{"formula": "Dy1 O4 Pa1", "sg": "P4_2/mmc, No. 131", "xc": "r2SCAN meta-GGA", "remark": "4f moments left out", "total magnetic moment per atom [Bohr magnetons per atom]": 0.00}
{"formula": "Co7 Ge4", "sg": "Cmcm, No. 63", "xc": "r2SCAN meta-GGA", "total magnetic moment per atom [Bohr magnetons per atom]": 0.76}
{"formula": "Al2 Be1 Ca1 Gd2 O12 Si2", "sg": "I4_1/acd, No. 142", "xc": "HSE06 hybrid DFT", "remark": "the magnetic order is undecided", "total magnetic moment per atom [Bohr magnetons per atom]": 0.00}
{"formula": "Bi1 Li8 O12 Pb2 Tl1", "sg": "P2, No. 3", "xc": "r2SCAN meta-GGA", "total magnetic moment per atom [Bohr magnetons per atom]": 0.00}
{"formula": "C1 Ga2 Ir1 Ni6 Zn3", "sg": "Pmmm, No. 47", "xc": "r2SCAN meta-GGA", "total magnetic moment per atom [Bohr magnetons per atom]": 0.00}
{"formula": "In2 Ru3 Sb5", "sg": "I4/mmm, No. 139", "xc": "r2SCAN+rVV10", "total magnetic moment per atom [Bohr magnetons per atom]": 0.00}
{"formula": "Au1 Cu1 Pd1 Zr1", "sg": "Pmn2_1, No. 31", "xc": "r2SCAN meta-GGA", "total magnetic moment per atom [Bohr magnetons per atom]": 0.00}
{"formula": "Hf1 O3 Zn1", "sg": "R3c, No. 161", "xc": "HSE06 hybrid DFT", "total magnetic moment per atom [Bohr magnetons per atom]": 0.00}
{"formula": "Na1 P1 Sn1", "sg": "R3m, No. 160", "xc": "HSE06+D3", "total magnetic moment per atom [Bohr magnetons per atom]": 0.00}
{"formula": "Ag2 Al1 Ni1 O4", "sg": "P2/m, No. 10", "xc": "r2SCAN meta-GGA", "remark": "the magnetic order is undecided", "total magnetic moment per atom [Bohr magnetons per atom]": 0.12}
{"formula": "Bi2 Ge1 O5", "sg": "Cmc2_1, No. 36", "xc": "r2SCAN meta-GGA", "total magnetic moment per atom [Bohr magnetons per atom]": 0.00}
{"formula": "Hf12Ga4Sn5B12", "sg": "P321", "xc": "r2SCAN meta-GGA", "total magnetic moment per atom [Bohr magnetons per atom]": 0.00}
{"formula": "Mo3 O16 Sb1 Sn3 V1", "sg": "Cmm2, No. 35", "xc": "r2SCAN meta-GGA", "total magnetic moment per atom [Bohr magnetons per atom]": 0.00}
{"formula": "TaNb2Bi", "sg": "P4/nmm", "xc": "r2SCAN+rVV10", "total magnetic moment per atom [Bohr magnetons per atom]": 0.00}
{"formula": "Ba1 Ge1 O6 Sr1 Ti1", "sg": "F-43m, No. 216", "xc": "r2SCAN meta-GGA", "total magnetic moment per atom [Bohr magnetons per atom]": 0.00}
{"formula": "SiC", "sg": "P6cc", "xc": "HSE06 hybrid DFT", "total magnetic moment per atom [Bohr magnetons per atom]": 0.00}
{"formula": "Ni1 Y3", "sg": "C2/m, No. 12", "xc": "r2SCAN meta-GGA", "total magnetic moment per atom [Bohr magnetons per atom]": 0.26}
{"formula": "face-centered cubic iridium", "xc": "DFT (PBEsol)", "total magnetic moment per atom [Bohr magnetons per atom]": 0.00}
{"formula": "Hf20 S12 Sr1", "sg": "P2/m, No. 10", "xc": "DFT (PBEsol)", "total magnetic moment per atom [Bohr magnetons per atom]": 0.00}
{"formula": "Ni4 Si2 Ta3", "sg": "Cmcm, No. 63", "xc": "r2SCAN meta-GGA", "total magnetic moment per atom [Bohr magnetons per atom]": 0.31}
{"formula": "α-copper gallium oxide", "xc": "HSE06 hybrid DFT", "total magnetic moment per atom [Bohr magnetons per atom]": 0.00}
{"formula": "Hf3 Lu2 Si4", "sg": "Pnma, No. 62", "xc": "r2SCAN meta-GGA", "total magnetic moment per atom [Bohr magnetons per atom]": 0.00}
{"formula": "Al1 Ga1 Ge6 Pt8", "sg": "Pm, No. 6", "xc": "r2SCAN meta-GGA", "total magnetic moment per atom [Bohr magnetons per atom]": 0.00}
{"formula": "B1 C1 Na1", "sg": "P6_3/mmc, No. 194", "xc": "r2SCAN meta-GGA", "total magnetic moment per atom [Bohr magnetons per atom]": 0.00}